Computed values

Crystal, Space group, Theory, Mean imaginary part of the interband dielectric function from 800 to 2500 nm
PaNiBN, P4/nmm, DFT-r2SCAN, 33
V2AuGa, P4/mmm, DFT-r2SCAN, 22
ScRu2Sn, P4/mmm, DFT-r2SCAN, 9.9